At the r2SCAN meta-GGA level, intermetallic DyNiAl2 in Cmcm, No. 63 (remark: doubtful: it includes the strain energy of another functional's geometry) shows a ΔHf of -0.7 eV atom⁻¹.